Simulation summary

gallium nitride (GaN), point defect B(Ga), charge-neutral | r²SCAN | B–N distance to the 4 nearest N neighbors: 1.67 Å | force constant k of the B–N stretch (4 nearest N atoms): 1.5 eV/Å²
gaseous SnH2(NMe3)⁺, doublet, cation of: dihydrido(trimethylamine)tin | ωB97X-D3(BJ) | r(Sn-H) (center to ligand): 1.709 Å | Sn–N separation: 2.212 Å | H–Sn–H angle: 117 deg | angle subtended at Sn by H and N: 99 deg
bare a-InGaZnO4, N atom (bonded to 2 C and In, and to Zn of the surface) of intact adsorbed In(NMe2)3, adsorbed at an areal density of 0.86/nm² | HSE06 ΔSCF on r2SCAN+rVV10 geometries (remark: not checked against measurements; one small patch, and a learned potential made the glass) | core-level N 1s binding-energy shift (relative to N bonded to 2 C and In in gaseous In(NMe2)3): 1.25 eV
non-crystalline Ga-Zn oxide of metal composition Ga:Zn = 1:1, O atom (neighbours Ga at 1.86 Å (which has 4 O), Ga at 1.86 Å (3 O), Zn at 2.00 Å (4 O); 2.9 Å from the defect) at an O vacancy (charge +1; the missing O was bonded to 2 Ga and 1 Zn; nearest metals Ga at 1.7 Å, Ga at 1.9 Å, Zn at 2.6 Å, Zn at 2.8 Å and Ga at 3.3 Å) | LAK on r2SCAN geometries (remark: a learned potential made the glass; it may ionize in a larger cell; this form is never the stable one in HSE06) | spin-up minus spin-down s-electron count in the atomic PAW sphere: 0.008 electrons | p-electron spin moment of the atom within its PAW sphere: 0.071 electrons
amorphous oxide with a metal composition of In:Ga:Zn = 1:4:1, Ga atom (bonded to 4 O; 3.59 Å from the defect) at interstitial H (charge -1; as H on metal; nearest metals Ga at 1.6 Å, Zn at 2.5 Å, Ga at 2.7 Å, In at 2.9 Å and In at 3.3 Å) | HSE06 on r2SCAN geometries (remark: such values missed their lab check; a learned potential made the glass; usually not the lowest form at this charge) | ⁷¹Ga NMR quadrupolar coupling parameter C_Q: 18.5 MHz
Ru(0001), with a quarter layer of O in hcp hollows (2×2), Cl atom (bonded to 3 Ru of the surface; one of 2 alike) of reacted Cl2 (split into 2 × Cl (on Ru)), coverage 0.99 per nm² | RPBE ΔSCF on r2SCAN+rVV10 geometries (remark: other products may be lower) | Cl 2p3/2 core-level binding energy relative to EF (calibrated against one experimental peak): 198.59 eV
aqueous oxidation of the Si-H bond of SiH(SiH3)2-H (a cluster model of silicon) by H2O2 with HF, 1 mol dm⁻³ preassociated etchant, 3 further water molecules treated explicitly, oxidation in one elementary step | ωB97M-V/C-PCM//B3LYP-D4 (remark: this method missed its lab check; the change with temperature is unreliable; B3LYP-D4 and ωB97M-V disagree, so the saddle may be misplaced; probably too high, as this functional overestimates saddles with a long O-O bond) | log10 of the reaction rate per bond in 1/s from the Eyring equation at 80 °C with the preassociated etchant complex at 1 M: -13.0
the gas-phase reaction HfCpCl3 + SiF(OSiH3)3 → HfCl3F + Si(OSiH3)3(cyclo[CHCHCHCHCH]), second reactant: a molecular model of a fluoride; surface modeled: silica | transition-state theory with Eckart tunneling on r2SCAN-D4//ωB97X-D3(BJ) (remark: not checked against measurements) | log10(k∞/cm³ molecule⁻¹ s⁻¹) at 100 °C: -39.9 | log10(k∞/cm³ molecule⁻¹ s⁻¹) at 200 °C: -35.1 | log10(k∞/cm³ molecule⁻¹ s⁻¹) at 300 °C: -31.9 | log10(k∞/cm³ molecule⁻¹ s⁻¹) at 400 °C: -29.7
amorphous In-Ga-Zn oxide (In:Ga:Zn = 3:1:1), O atom (bonded to 1 In, 1 Ga and 2 Zn; 2.65 Å from the defect) at interstitial H (charge -1; as a hydroxyl; nearest metals Ga at 2.4 Å, Zn at 2.7 Å, Ga at 2.8 Å, Zn at 2.8 Å and Zn at 3.0 Å) | r²SCAN (remark: such values missed their lab check; a learned potential made the glass; it may ionize in a larger cell; metals trap two of the electrons, and in HSE06 such forms are almost never as stable as charge +1; includes a lasting rearrangement of the glass) | ¹⁷O quadrupole coupling constant (C_Q): 2.97 MHz | quadrupolar asymmetry: 0.50
dried a-SiO2 with strained, exposed Si atoms and 1.4 free OH groups per nm², C atom (bonded to 3 H and Si; C-Si 1.84 Å) of intact adsorbed SiMe2(NMe2)2, adsorbed at an areal density of 0.69/nm² | r2SCAN ΔSCF on r2SCAN+rVV10 geometries (remark: its lab check passed, but had no case like this; one small patch, and a learned potential made the glass; the surface is metastable, as it has a lower form) | C 1s core-electron binding energy (CEBE) from the adsorbate-free substrate's vacuum level on a scale anchored to one measured line: 290.25 eV
aqueous acid–base equilibrium N2H5⁺ ⇌ H⁺ + N2H4, ligand, in any protonation state: hydrazine | ωB97M-V/SMD//B3LYP-D4 with no outer waters and a literature proton hydration energy (remark: this method missed its lab check; the method's mean absolute error on like measurements is 3.0 log units) | acid dissociation constant (pKa) at 25 °C: 5.5 | standard reaction free energy ΔG° at 25 °C: 31.4 kJ/mol
gaseous MoSCl2⁻, quartet, anion of: dichlorosulfidomolybdenum | ωB97X-D3(BJ) | harmonic normal-mode frequency no. 1 of 6 counted from the lowest: 79 cm-1 | harmonic normal-mode frequency no. 2 of 6 counted from the lowest: 96 cm-1 | harmonic normal-mode frequency no. 3 of 6 counted from the lowest: 122 cm-1 | harmonic normal-mode frequency no. 4 of 6 counted from the lowest: 327 cm-1 | harmonic normal-mode frequency no. 5 of 6 counted from the lowest: 382 cm-1 | harmonic normal-mode frequency no. 6 of 6 counted from the lowest: 533 cm-1
(CH3)3CN + O → CH3C(CH2)(CH3)N + OH reaction with all species adsorbed on Mo(111) | optB88-vdW//rev-vdW-DF2 (remark: not checked against measurements) | ΔE_rxn (species adsorbed separately): 0.49 eV
F⁻-mediated splitting of Si(CH2SiH3)(OH)2-NHSiH3 (SiCN model cluster) at its Si–N bond under aqueous conditions, extra explicit waters: 3, etchant: 1 M, mechanism: associative | PBE0-D3(BJ)/SMD//B3LYP-D4 (remark: this method missed its lab check; ωB97M-V's Si-N barriers are far below those from measured etch rates) | ΔG‡ at 25 °C (maximum rise in G from the reactants or any prior minimum): 77.0 kJ/mol | log10(k_Eyring/s⁻¹) per bond at 25 °C with 1 mol/L etchant: -0.7
oxygen vacancy (V_O) in amorphous indium zinc oxide with In:Zn = 5:1, sample average | DD-PBE0 (remark: a learned potential made the glass; not checked against measurements) | macroscopic migration barrier, highest saddle on the easiest long-range path minus deepest-site energy, q = +2: 1.19 eV
rutile germanium dioxide, point defect Cu(i), lowest-energy structure on the migration pathway | GGA-PBEsol (remark: not checked against measurements) | relaxation volume at charge +2, Fermi level at the top of the valence band: 15.4 Å³ | relaxation volume in charge state +2 with the Fermi level at the conduction band minimum: 31.9 Å³
SiClN(CH3)2 adsorbed on Si-terminated ZrSi2(021) (axes c < a < b) | optB88-vdW//rev-vdW-DF2 (remark: the same calculation in rev-vdW-DF2 missed its lab check) | formation energy with respect to gaseous CH4, NH3, SiH4, HCl and H2: -0.46 eV
bare Ge(001)-2×1 surface, reaction SiH4(g) → SiH3* + H* (dissociative adsorption; SiH3 goes to the Sn atom and H to the Ge atom) at neighbouring atoms of two dimers in one row (bare Ge and bare Sn), 2.56 nm² simulation cell | transition-state theory on r2SCAN+rVV10 (remark: this method missed its lab check on barriers) | log rate (base 10, s⁻¹ per free site) with the gas at 1 Torr as the initial state, at 300 °C: -0.5 | log rate (base 10, s⁻¹ per free site) with the gas at 1 Torr as the initial state, at 400 °C: 0.0 | log rate (base 10, s⁻¹ per free site) with the gas at 1 Torr as the initial state, at 500 °C: 0.4 | log k (base 10, s⁻¹) referenced to the adsorbed state, T = 300 °C: 6.1 | log k (base 10, s⁻¹) referenced to the adsorbed state, T = 400 °C: 6.9 | log k (base 10, s⁻¹) referenced to the adsorbed state, T = 500 °C: 7.6
hydroxylated m-ZrO2(-111) at a bridging OH coverage of 4.5 nm⁻², Si atom (bonded to N and 3 C; one of 2 alike) of intact adsorbed SiMe3(NHSiMe3), adsorbed at an areal density of 0.75/nm² | r2SCAN ΔSCF on r2SCAN+rVV10 geometries (remark: its lab check passed, but had no case like this; a bond of the surface opens) | Si 2p3/2 core-electron binding energy (CEBE) from the adsorbate-free substrate's vacuum level on a scale anchored to one measured line: 105.60 eV
bare W(110), C atom (bonded to 3 H and C, and to W of the surface; one of 2 alike) of intact adsorbed acetylacetone (enol), coverage 0.88 per nm² | r2SCAN ΔSCF on r2SCAN+rVV10 geometries (remark: not checked against measurements) | core-level C 1s binding-energy shift (relative to C bonded to 3 H and C in gaseous Hacac, 1.50 Å from its heavy neighbour, after adding the adsorbate-free surface's work function): -1.00 eV | initial-state part of the C 1s shift (relative to C bonded to 3 H and C in gaseous Hacac, 1.50 Å from its heavy neighbour, after adding the adsorbate-free surface's work function): 1.81 eV | final-state (screening) part of the C 1s shift (relative to C bonded to 3 H and C in gaseous Hacac, 1.50 Å from its heavy neighbour, after adding the adsorbate-free surface's work function): -2.81 eV
bare Ru(0001) versus methylated amorphous SiO2 (a model of SiOCH), with 2.8 Si-CH3 and 1.4 OH per nm², initial uptake of tricarbonyl(trimethylenemethane)ruthenium after the inhibitor benzaldehyde (100 Pa; a full layer wherever it stays), precursor at 10 Pa | transition-state theory on optB88-vdW//r2SCAN+rVV10 (no better than guessing on published processes) (remark: r2SCAN+rVV10 missed its lab check on sticking probabilities; first steps on ideal surfaces, not a film's selectivity; one patch of a glass that a learned potential made; the limits are for a further step that takes 1 s or no time; the slab may have a lower form; this approach missed its lab check on selectivity; uptake on Ru(0001) may be too high; uptake on SiOCH is rough) | lower bound on log10(r_uptake on Ru(0001) / r_uptake on SiOCH) at 250 °C: -6.0 | lower bound on log10(r_uptake on Ru(0001) / r_uptake on SiOCH) at 350 °C: -5.1 | upper end of the range of log10(rate on Ru(0001) / rate on SiOCH) for uptake at 250 °C: -4.3 | upper end of the range of log10(rate on Ru(0001) / rate on SiOCH) for uptake at 350 °C: -1.6
Fe + Mo system (two neutral atoms in free space), for the lowest-energy unrestricted determinant found | scalar-relativistic r2SCAN | S² expectation value at an internuclear distance of 0.25 Å: 0.00 | S² expectation value at an internuclear distance of 0.3 Å: 0.00 | S² expectation value at an internuclear distance of 0.35 Å: 0.00 | S² expectation value at an internuclear distance of 0.4 Å: 0.00 | S² expectation value at an internuclear distance of 0.45 Å: 0.00 | S² expectation value at an internuclear distance of 0.5 Å: 0.00
alpha-alumina [R-3c], point defect Ir(i), net charge -1 e | r²SCAN (remark: such values missed their lab check, which had only other elements) | Al 2p binding energy shift relative to defect-free bulk in the initial-state approximation (single atom 1.8 Å from the defect centre): -0.89 eV | initial-state Al 2p core-level binding-energy shift relative to the perfect crystal (single atom 2.1 Å from the defect center, lower value of the 2 inequivalent sites at that distance): -0.80 eV | initial-state Al 2p core-level binding energy shift relative to the pristine crystal for an atom 2.1 Å from the defect center (higher value of 2 inequivalent site types at that distance): -0.14 eV | Al 2p binding energy shift relative to defect-free bulk in the initial-state approximation (single atom 2.5 Å from the defect centre): -0.98 eV | Al 2p binding energy shift relative to defect-free bulk in the initial-state approximation (single atom 2.9 Å from the defect centre): 0.12 eV | Al 2p binding energy shift relative to defect-free bulk in the initial-state approximation (single atom 3.6 Å from the defect centre): -0.40 eV
hydrogen-passivated Si(100)-2×1 surface with a single H on every dimer atom, surface Si atom (bonded to 3 Si, and to S of the adsorbate; 2.8 Å below the adsorbate-free surface's top heavy atom; one of 2 alike) beside reacted SF4 (split into F2S (on Si) and 2 × F (on Si)), adsorbed at an areal density of 0.85/nm² | HSE06 ΔSCF on r2SCAN+rVV10 geometries (remark: its lab check passed, but had no case like this; other products may be lower) | Si 2p3/2 core-electron binding energy (CEBE) from the adsorbate-free substrate's vacuum level on a scale anchored to one measured line: 104.64 eV | EB(Si 2p3/2) − EB(substrate Si 2p3/2): 0.73 eV
gas-phase reaction CH3C(CH2)NCH2 → CH3CCH + CH2NH | rev-vdW-DF2//PBE0-D3(BJ) (remark: not checked against measurements) | reaction enthalpy at 298 K: 156.5 kJ/mol
extra Mo atom in OSG (SiCOH) with a CH3:Si ratio of 1:3, q = +1 e, averaged over the simulation cells | r2SCAN+rVV10 on r2SCAN geometries (remark: not checked against measurements; the glass is a bond-switching model) | overall barrier to travel 10 Å from the most stable position: 0.73 eV
Zn/Si co-substituted wurtzite AlN with cation-site fractions of 16.7% Zn and 16.7% Si, (0001) film, +2% epitaxial strain, one Al32Zn8Si8N48 SQS supercell | r2SCAN+rVV10 (remark: not checked against measurements) | ε⊥^S (static, E ⊥ c): 9.04 | ε33^S (static): 10.01
perovskite SrTiO3 with 1 Zn and 2 Nb both substituting for Ti per 8 formula units, lowest-energy config. found, stress = 0, SG P1, pseudocubic a ≤ b ≤ c | r2SCAN+rVV10 (remark: this method missed its lab check; functionals give different space groups; the cell is polar, so this may be a frozen ferroelectric's response; omits the quantum motion that keeps real SrTiO3 non-polar) | a-axis soft-mode frequency: 39 cm-1 | soft-mode frequency along the b axis: 39 cm-1 | frequency of the soft mode polarized along c: 97 cm-1 | fraction of the a-axis ionic permittivity due to the soft mode: 0.10 | soft-mode share of the b-axis lattice permittivity: 0.11 | fraction of the c-axis ionic permittivity due to the soft mode: 0.11
Al vacancy on Al/Mo-terminated A15 Mo3Al(100), ideal surface with the energetically preferred termination | PBEsol + transition-state theory with r2SCAN vibrations (remark: the same calculation in r2SCAN missed its lab check on pure metals' adatoms; a lower path may exist; this ideal face wouldn't be stable in equilibrium) | decimal logarithm of the defect diffusivity D_def in cm²/s at 300 °C for the faster of two mutually perpendicular directions in the surface plane: -18.8 | stoichiometric-crystal log₁₀ of the surface mass-transport coefficient δD in cm³/s at 100 °C, along the easier of two perpendicular surface diffusion directions: -68.9 | stoichiometric-crystal log₁₀ of the surface mass-transport coefficient δD in cm³/s at 300 °C, along the easier of two perpendicular surface diffusion directions: -47.3 | stoichiometric-crystal log₁₀ of the surface mass-transport coefficient δD in cm³/s at 400 °C, along the easier of two perpendicular surface diffusion directions: -41.3
slab model of the orthorhombic Pca21 Hf0.5Zr0.5O2 (011) surface (free-standing, 8 cation layers), spontaneous polarization along c, Hf/Zr/Hf/Zr plane sequence, 4 H2O/37 Å² adsorbed on each face, 1 H⁺/37 Å² shifted from the + face to the − face | r2SCAN+rVV10 (remark: not checked against measurements) | Δd_7,8/d_bulk (cation layers counted from the positive-polarization face): -3.9 %
zeta-niobium pentoxide, point defect Ru(Nb) | r²SCAN (remark: the spin is unsure) | unpaired electron count at charge +3: 0.0 | unpaired electron count at charge +2: 1 | unpaired electron count at charge +1: 2 | unpaired electron count at charge 0: 3 | unpaired electron count at charge -1: 2 | unpaired electron count at charge -2: 1
amorphous Al2SiO5, one Ar atom | r2SCAN on r2SCAN+rVV10 geometries (remark: not checked against measurements; a learned potential made the glass) | median permeation barrier over 5 cells (highest point on the lowest-barrier path through the glass, relative to the free gas): 3.18 eV